r²SCAN+rVV10 gives AsGeSe [Pnna, no. 52] a largest phonon frequency in the Brillouin zone of 323 cm-1, a ⟨ω$_{ph}$⟩ of 168 cm-1, a Debye temperature from the mean phonon frequency of 321 K, a widest phononic band gap of 30 cm-1, a zero-point energy (ZPE) of 31.2 meV/atom and a specific heat c$_v$ at 298 K of 0.309 J/(g K). DFT-r2SCAN predicts that Cr$_2$Na$_2$O$_7$ [P-1, no. 2] has a largest phonon frequency in the Brillouin zone of 1050 cm-1, a highest zone-centre LO frequency of 1047 cm-1, a ⟨ω$_{ph}$⟩ of 383 cm-1, a Debye temperature from the mean phonon frequency of 734 K, a widest phononic band gap of 223 cm-1 and a zero-point energy (ZPE) of 71.2 meV/atom. DFT-r2SCAN gives BaSn$_2$Zn$_2$ [P4/nmm, no. 129] a largest phonon frequency in the Brillouin zone of 184 cm-1, a ⟨ω$_{ph}$⟩ of 104 cm-1, a Debye temperature from the mean phonon frequency of 199 K, a widest phononic band gap of 21 cm-1, a zero-point energy (ZPE) of 19.3 meV/atom and a specific heat c$_v$ at 298 K of 0.241 J/(g K). r²SCAN+U predicts that CrMn$_2$O$_6$Ta [R3, no. 146] has a largest phonon frequency in the Brillouin zone of 798 cm-1, a highest zone-centre LO frequency of 798 cm-1, a ⟨ω$_{ph}$⟩ of 348 cm-1, a Debye temperature from the mean phonon frequency of 667 K, a widest phononic band gap of 91 cm-1 and a zero-point energy (ZPE) of 64.7 meV/atom. r²SCAN+U predicts that AlGaNiO$_4$ [Imma, no. 74] has a largest phonon frequency in the Brillouin zone of 787 cm-1, a highest zone-centre LO frequency of 787 cm-1, a ⟨ω$_{ph}$⟩ of 421 cm-1, a Debye temperature from the mean phonon frequency of 807 K, a widest phononic band gap of 0 cm-1 and a zero-point energy (ZPE) of 78.2 meV/atom. DFT-r2SCAN predicts that SrTiRuO6 [P2] (remark: has imaginary modes; may be too low, without LO-TO splitting) has a largest phonon frequency in the Brillouin zone of 733 cm-1. DFT-r2SCAN predicts that NaSbCl2F4 [P42/m] has a largest phonon frequency in the Brillouin zone of 631 cm-1, a highest zone-centre LO frequency of 631 cm-1, a ⟨ω$_{ph}$⟩ of 243 cm-1, a Debye temperature from the mean phonon frequency of 466 K, a widest phononic band gap of 131 cm-1 and a zero-point energy (ZPE) of 45.2 meV/atom. r²SCAN+rVV10 predicts that Br$_3$GeRb [Pna2$_1$, no. 33] has a largest phonon frequency in the Brillouin zone of 217 cm-1, a highest zone-centre LO frequency of 217 cm-1, a ⟨ω$_{ph}$⟩ of 88 cm-1, a Debye temperature from the mean phonon frequency of 169 K, a widest phononic band gap of 35 cm-1 and a zero-point energy (ZPE) of 16.4 meV/atom. DFT-r2SCAN gives Ag2CdSiTeS3 [Cm] a largest phonon frequency in the Brillouin zone of 523 cm-1, a highest zone-centre LO frequency of 523 cm-1, a ⟨ω$_{ph}$⟩ of 182 cm-1, a Debye temperature from the mean phonon frequency of 349 K, a widest phononic band gap of 95 cm-1 and a zero-point energy (ZPE) of 33.8 meV/atom. DFT-r2SCAN gives SrAsO3 [P1] a largest phonon frequency in the Brillouin zone of 898 cm-1, a highest zone-centre LO frequency of 898 cm-1, a ⟨ω$_{ph}$⟩ of 335 cm-1, a Debye temperature from the mean phonon frequency of 643 K, a widest phononic band gap of 195 cm-1 and a zero-point energy (ZPE) of 62.3 meV/atom. DFT-r2SCAN predicts that AlO$_4$P [I-4, no. 82] has a largest phonon frequency in the Brillouin zone of 1240 cm-1, a highest zone-centre LO frequency of 1240 cm-1, a ⟨ω$_{ph}$⟩ of 552 cm-1, a Debye temperature from the mean phonon frequency of 1059 K, a widest phononic band gap of 348 cm-1 and a zero-point energy (ZPE) of 102.6 meV/atom. In the lab, AlO4P (α-quartz type, P3121) shows a Debye temperature of 492.5 K (298 K, from elastic constants, ultrasonic pulse). DFT-r2SCAN predicts that TlV3O8 [P21/m] has a largest phonon frequency in the Brillouin zone of 1058 cm-1, a highest zone-centre LO frequency of 1058 cm-1, a ⟨ω$_{ph}$⟩ of 390 cm-1, a Debye temperature from the mean phonon frequency of 748 K, a widest phononic band gap of 159 cm-1 and a zero-point energy (ZPE) of 72.5 meV/atom. DFT-r2SCAN gives AlBO$_4$Sn [Pnma, no. 62] a largest phonon frequency in the Brillouin zone of 1378 cm-1, a ⟨ω$_{ph}$⟩ of 510 cm-1, a Debye temperature from the mean phonon frequency of 978 K, a widest phononic band gap of 252 cm-1, a zero-point energy (ZPE) of 94.8 meV/atom and a specific heat c$_v$ at 298 K of 0.506 J/(g K). r²SCAN+rVV10 predicts that cubic K$_3$Sb [Fm-3m, no. 225] has a largest phonon frequency in the Brillouin zone of 145 cm-1 and a highest zone-centre LO frequency of 132 cm-1. DFT-r2SCAN predicts that Pd$_2$Si$_2$Tm [I4/mmm, no. 139] has a largest phonon frequency in the Brillouin zone of 479 cm-1, a ⟨ω$_{ph}$⟩ of 193 cm-1, a Debye temperature from the mean phonon frequency of 370 K, a widest phononic band gap of 124 cm-1, a zero-point energy (ZPE) of 35.9 meV/atom and a specific heat c$_v$ at 298 K of 0.260 J/(g K). DFT-r2SCAN predicts that AgCr$_2$O$_8$Sc [I-4m2, no. 119] has a largest phonon frequency in the Brillouin zone of 989 cm-1, a highest zone-centre LO frequency of 967 cm-1, a ⟨ω$_{ph}$⟩ of 379 cm-1, a Debye temperature from the mean phonon frequency of 726 K, a widest phononic band gap of 357 cm-1 and a zero-point energy (ZPE) of 70.4 meV/atom. DFT-r2SCAN predicts that Ag$_3$F$_{12}$Zn$_4$ [Im-3, no. 204] (remark: may be too low, without LO-TO splitting) has a largest phonon frequency in the Brillouin zone of 500 cm-1. r²SCAN+rVV10 predicts that NaPb2LaS4 [I4/mmm] has a largest phonon frequency in the Brillouin zone of 290 cm-1, a highest zone-centre LO frequency of 273 cm-1, a ⟨ω$_{ph}$⟩ of 137 cm-1, a Debye temperature from the mean phonon frequency of 263 K, a widest phononic band gap of 0 cm-1 and a zero-point energy (ZPE) of 25.5 meV/atom. r²SCAN+U gives AgCrF$_4$O [P-1, no. 2] (remark: may be too low, without LO-TO splitting) a largest phonon frequency in the Brillouin zone of 538 cm-1. DFT-r2SCAN gives Ca2ZrTiSi2O10 [P-1] a largest phonon frequency in the Brillouin zone of 1048 cm-1, a highest zone-centre LO frequency of 1028 cm-1, a ⟨ω$_{ph}$⟩ of 426 cm-1, a Debye temperature from the mean phonon frequency of 818 K, a widest phononic band gap of 59 cm-1 and a zero-point energy (ZPE) of 79.3 meV/atom. DFT-r2SCAN predicts that Al$_8$EuFe$_4$ [I4/mmm, no. 139] has a largest phonon frequency in the Brillouin zone of 388 cm-1, a ⟨ω$_{ph}$⟩ of 238 cm-1, a Debye temperature from the mean phonon frequency of 457 K, a widest phononic band gap of 0 cm-1, a zero-point energy (ZPE) of 44.3 meV/atom and a specific heat c$_v$ at 298 K of 0.488 J/(g K). r²SCAN+rVV10 gives CdS [P6$_3$mc, no. 186] a largest phonon frequency in the Brillouin zone of 301 cm-1, a ⟨ω$_{ph}$⟩ of 175 cm-1, a Debye temperature from the mean phonon frequency of 336 K, a widest phononic band gap of 86 cm-1, a zero-point energy (ZPE) of 32.6 meV/atom and a specific heat c$_v$ at 298 K of 0.320 J/(g K). As measured, CdS (wurtzite, P63mc) has a Debye temperature of 215 K (calorimetric, low-temperature limit). r²SCAN+rVV10 gives AgO$_5$Se$_2$ [C2/c, no. 15] a largest phonon frequency in the Brillouin zone of 839 cm-1, a highest zone-centre LO frequency of 839 cm-1, a ⟨ω$_{ph}$⟩ of 339 cm-1, a Debye temperature from the mean phonon frequency of 651 K, a widest phononic band gap of 176 cm-1 and a zero-point energy (ZPE) of 63.1 meV/atom. DFT-r2SCAN gives MgMo$_2$O$_7$ [P2$_1$/c, no. 14] a largest phonon frequency in the Brillouin zone of 1032 cm-1, a highest zone-centre LO frequency of 1032 cm-1, a ⟨ω$_{ph}$⟩ of 399 cm-1, a Debye temperature from the mean phonon frequency of 765 K, a widest phononic band gap of 300 cm-1 and a zero-point energy (ZPE) of 74.1 meV/atom. DFT-r2SCAN predicts that Dy3FeGaS7 [P63] has a largest phonon frequency in the Brillouin zone of 400 cm-1, a highest zone-centre LO frequency of 400 cm-1, a ⟨ω$_{ph}$⟩ of 195 cm-1, a Debye temperature from the mean phonon frequency of 373 K, a widest phononic band gap of 51 cm-1 and a zero-point energy (ZPE) of 36.2 meV/atom. r²SCAN+rVV10 gives MgHgTe2 [R3m] a largest phonon frequency in the Brillouin zone of 271 cm-1, a highest zone-centre LO frequency of 271 cm-1, a ⟨ω$_{ph}$⟩ of 122 cm-1, a Debye temperature from the mean phonon frequency of 234 K, a widest phononic band gap of 92 cm-1 and a zero-point energy (ZPE) of 22.6 meV/atom. DFT-r2SCAN predicts that YCo2B2 [I4/mmm] has a largest phonon frequency in the Brillouin zone of 639 cm-1, a ⟨ω$_{ph}$⟩ of 351 cm-1, a Debye temperature from the mean phonon frequency of 673 K, a widest phononic band gap of 90 cm-1, a zero-point energy (ZPE) of 65.3 meV/atom and a specific heat c$_v$ at 298 K of 0.422 J/(g K). DFT-r2SCAN gives LaO$_6$PdSb [P312, no. 149] a largest phonon frequency in the Brillouin zone of 686 cm-1, a highest zone-centre LO frequency of 683 cm-1, a ⟨ω$_{ph}$⟩ of 368 cm-1, a Debye temperature from the mean phonon frequency of 707 K, a widest phononic band gap of 135 cm-1 and a zero-point energy (ZPE) of 68.5 meV/atom. DFT-r2SCAN gives GeMoZr [Pnma, no. 62] a largest phonon frequency in the Brillouin zone of 297 cm-1, a ⟨ω$_{ph}$⟩ of 191 cm-1, a Debye temperature from the mean phonon frequency of 366 K, a widest phononic band gap of 0 cm-1, a zero-point energy (ZPE) of 35.5 meV/atom and a specific heat c$_v$ at 298 K of 0.267 J/(g K). DFT-r2SCAN predicts that sodium bromate [P213, #198] has a largest phonon frequency in the Brillouin zone of 844 cm-1, a highest zone-centre LO frequency of 844 cm-1, a ⟨ω$_{ph}$⟩ of 323 cm-1, a Debye temperature from the mean phonon frequency of 620 K, a widest phononic band gap of 317 cm-1 and a zero-point energy (ZPE) of 60.1 meV/atom. Experiment gives it a Debye temperature of 300 K (300 K, from elastic constants, Hill average from single-crystal elastic constants, ultrasonic pulse). DFT-r2SCAN gives BMgNaO$_3$ [C2/c, no. 15] a largest phonon frequency in the Brillouin zone of 1415 cm-1, a highest zone-centre LO frequency of 1411 cm-1, a ⟨ω$_{ph}$⟩ of 478 cm-1, a Debye temperature from the mean phonon frequency of 916 K, a widest phononic band gap of 233 cm-1 and a zero-point energy (ZPE) of 88.8 meV/atom. r²SCAN+rVV10 predicts that AgCd$_2$InS$_4$ [I-42m, no. 121] has a largest phonon frequency in the Brillouin zone of 337 cm-1, a highest zone-centre LO frequency of 337 cm-1, a ⟨ω$_{ph}$⟩ of 175 cm-1, a Debye temperature from the mean phonon frequency of 336 K, a widest phononic band gap of 70 cm-1 and a zero-point energy (ZPE) of 32.5 meV/atom.